Task: estimate the RPA@r2SCAN result for In2SeS in R3m (remark: doubtful: it includes the strain energy of another functional's geometry).
Answer: energy of formation -0.60 eV per atom

Q: What does DFT (PBEsol) give for CuAlF4 in I-4?
A: The calculated band gap is 1.02 eV.